Simulation summary

Compound; Case; Theory; Remark; Result
Al2O3 on GaN(0001); "O vacancy (charge 0; 0.8 Å into the amorphous Al2O3 from the interface at the Ga face (0001) of GaN; nearest its centre are Al at 1.5 Å, Ga at 1.6 Å and Al at 2.1 Å) in a stack"; PBEsol on HSE06 geometries; "atoms' shifts narrowly missed their lab check; one small model of the interface; the glass has partly ordered"; "initial-state contribution to the defect-induced Al 2p binding-energy shift of an atom 1.5 Å from the defect's center 0.33 eV; initial-state contribution to the defect-induced Ga 2p binding-energy shift of an atom 1.6 Å from the defect's center -0.01 eV; initial-state contribution to the defect-induced Al 2p binding-energy shift of an atom 2.1 Å from the defect's center 0.25 eV; initial-state contribution to the defect-induced O 1s binding-energy shift of an atom 2.4 Å from the defect's center 0.33 eV; initial-state contribution to the defect-induced O 1s binding-energy shift of an atom 2.6 Å from the defect's center 0.11 eV; initial-state contribution to the defect-induced O 1s binding-energy shift of an atom 2.7 Å from the defect's center 0.26 eV"
all-amorphous Al2O3-on-InGaZn4O7 stack; "O vacancy with 2 N in place of 2 O beside it (charge 0; 1.3 Å into the amorphous Al2O3 from the interface; nearest its centre are Al at 1.3 Å, N at 1.3 Å and N at 1.8 Å) in a stack"; PBEsol on HSE06 geometries; "atoms' shifts narrowly missed their lab check; one small model of the interface; includes a wider rearrangement of the stack; atoms move off their sites"; "initial-state contribution to the defect-induced Al 2p binding-energy shift of an atom 1.3 Å from the defect's center -0.53 eV; initial-state contribution to the defect-induced Ga 2p binding-energy shift of an atom 2.2 Å from the defect's center -0.84 eV; initial-state contribution to the defect-induced Zn 2p binding-energy shift of an atom 2.2 Å from the defect's center -0.29 eV; initial-state O 1s core-level shift (CLS) in binding energy due to the defect for a single atom at 2.7 Å from its centre (lower in value of 2 inequivalent sites there) -1.24 eV; defect-induced O 1s core-level binding energy shift (initial-state approximation, single atom at 2.7 Å from the defect centre, higher-valued of 2 groups there) 0.15 eV; initial-state contribution to the defect-induced O 1s binding-energy shift of an atom 2.8 Å from the defect's center -0.03 eV"
Al0.25Ga0.75N(0001)–Al2O3 interface structure; "O vacancy (charge 0; 3.2 Å into the amorphous Al2O3 from the interface at the N face (000-1) of Al0.25Ga0.75N; nearest its centre are Al at 1.7 Å, Al at 2.2 Å and Al at 2.3 Å) in a stack"; PBEsol on HSE06 geometries; "atoms' shifts narrowly missed their lab check; one small model of the interface; the glass has partly ordered"; "initial-state contribution to the defect-induced Al 2p binding-energy shift of an atom 1.7 Å from the defect's center -0.34 eV; initial-state contribution to the defect-induced Al 2p binding-energy shift of an atom 2.2 Å from the defect's center -0.02 eV; initial-state contribution to the defect-induced Al 2p binding-energy shift of an atom 2.3 Å from the defect's center 0.03 eV; initial-state contribution to the defect-induced O 1s binding-energy shift of an atom 2.5 Å from the defect's center 0.16 eV; initial-state contribution to the defect-induced O 1s binding-energy shift of an atom 2.7 Å from the defect's center 0.02 eV; initial-state contribution to the defect-induced Al 2p binding-energy shift of an atom 2.7 Å from the defect's center -0.03 eV"
all-amorphous ZrO2-on-Al2O3 stack; "O vacancy (charge 0; 5.2 Å into the amorphous Al2O3 from the interface; nearest its centre are Al at 1.5 Å, Al at 1.8 Å and Al at 2.2 Å) in a stack"; PBEsol on HSE06 geometries; "atoms' shifts narrowly missed their lab check; one small model of the interface"; "initial-state contribution to the defect-induced Al 2p binding-energy shift of an atom 1.5 Å from the defect's center -0.36 eV; initial-state contribution to the defect-induced Al 2p binding-energy shift of an atom 1.8 Å from the defect's center -0.15 eV; initial-state contribution to the defect-induced Al 2p binding-energy shift of an atom 2.2 Å from the defect's center 0.67 eV; initial-state contribution to the defect-induced O 1s binding-energy shift of an atom 2.4 Å from the defect's center 0.41 eV; initial-state O 1s core-level shift (CLS) in binding energy due to the defect for a single atom at 2.5 Å from its centre (lower in value of 2 inequivalent sites there) 0.10 eV; defect-induced O 1s core-level binding energy shift (initial-state approximation, single atom at 2.5 Å from the defect centre, higher-valued of 2 groups there) 0.26 eV"